Crystal, Case, Functional, Remark, Chemical shift ΔEb of the bromine 3d5/2 binding energy relative to bromine bonded to hydrogen in HBr vapour [eV]
adsorbate-free β-Si3N4(10-10), "Br atom (bonded to Si of the surface) of reacted HBr (split into Br (on Si) and H (on N)), adsorbate coverage of 0.76 per nm²", PBEsol ΔSCF on r2SCAN+rVV10 geometries, not checked against measurements; other products may be lower, -1.84
OCH3-terminated α-cristobalite SiO2(101) (4.9 OCH3/nm²), "Br atom (bonded to C of the surface; accepting an H bond from O) of reacted HBr (split into CH3Br (with CH3 from the slab, with no bond to the surface) and H (on O)), adsorbate coverage of 0.61 per nm²", PBEsol ΔSCF on r2SCAN+rVV10 geometries, not checked against measurements; other products may be lower, -1.91